First-principles data

1. Ag self-diffusion along the Σ17 (410)[001] symmetric tilt grain boundary in fcc Ag: DFT-r2SCAN (remark: this method missed its lab check) Ag monovacancy formation energy 0.36 eV, energy required to form an Ag self-interstitial 0.15 eV